{"compound": "reactant complex of the gas-phase protolysis Al(N(CH3)2)3 + CH3OH → Al(N(CH3)2)2(CH3O) + HN(CH3)2", "system": "singlet state", "method": "ωB97X-D3(BJ)", "distance between the Al and N atoms whose bond is broken in the reaction [Å]": 1.81, "Mayer bond order of the reaction's scissile Al–N bond": 1.05, "distance between the H and O atoms whose bond is broken in the reaction [Å]": 0.97, "Mayer bond order of the reaction's scissile H–O bond": 0.92, "d(Al–O) for the bond formed by the reaction [Å]": 2.01, "Mayer bond order (MBO) of the Al–O bond created during the reaction": 0.48}